Calculations on Hf₂ZrNi₄As₄ (Pm, No. 6) with DFT (r2SCAN) yield a Fermi-level DOS including spin-orbit effects of 0.16 per eV per atom. Calculations on La₄Au (I4/m, No. 87) with DFT (r2SCAN) yield a Fermi-level DOS including spin-orbit effects of 1.09 per eV per atom. With DFT (r2SCAN), we obtain for Sc₃Hf₃FeAs₂ (P-62m, No. 189) a Fermi-level DOS including spin-orbit effects of 0.60 per eV per atom. With DFT (r2SCAN), we obtain for TaWMo₂ (Immm, No. 71) a Fermi-level DOS including spin-orbit effects of 0.38 per eV per atom.